Calculations on LaAlP₂O₆ [#166] (at the lattice parameters of LaAlB₂O₆) with PBEsol yield a theoretical lowest direct bandgap of 3.300 eV.

Calculations on InGa3Tl4Se8 [P3m1] (+1% biaxial strain in the (0001) plane, other dimensions held) with r2SCAN+D3(BJ) (remark: doubtful: the gap is so narrow that the bands may be crossed or inverted) yield a theoretical lowest direct bandgap of 0.087 eV.

With HSE06@PBE, we obtain for RbYS2 [R-3m] (+1.2% shear strain between [11-20] and [0001]) a theoretical lowest direct bandgap of 4.086 eV.

Calculations on Sr2GeO4 [P21/c] with HSE06 yield a theoretical lowest direct bandgap of 5.503 eV.

Experimentally, Al2O3 (α, R-3c) has a band gap of 8.8 eV (direct). With PBEsol+D3(BJ), we obtain for CaIrO3-type aluminum oxide [#63] a theoretical lowest direct bandgap of 4.655 eV.

With HSE06, we obtain for AgBaCoH6 [F-43m] a theoretical lowest direct bandgap of 4.457 eV.

Calculations on Ca₄MgTe₅ [#166] (at 6 gigapascals) with r2SCAN yield a theoretical lowest direct bandgap of 2.637 eV.

Calculations on NaBa₂Fe₂N₃ [#15] with HSE06 yield a theoretical lowest direct bandgap of 1.848 eV and a maximum atom-resolved spin moment of 3.181 μB.

Calculations on strontium magnesium fluoride (SrMgF₄) [#88] with PBEsol yield a theoretical lowest direct bandgap of 6.727 eV.

Calculations on CaIn2Te4 [I422] with HSEsol yield a theoretical lowest direct bandgap of 1.611 eV.

Calculations on CsICl₆ [#148] (-4.5% biaxial strain parallel to (0001)) with PBEsol yield a theoretical lowest direct bandgap of 2.358 eV.

With r2SCAN, we obtain for Pb₃CdSeTe₃ [#8] (+2% biaxial strain parallel to (001)) a theoretical lowest direct bandgap of 1.130 eV.